{"compound": "Li₂ZrF₆ (lithium hexafluorozirconate)", "space_group": "P3̄1m, No. 162", "method": "PBE", "remark": "doubtful", "CBM effective mass [m0]": 5.03}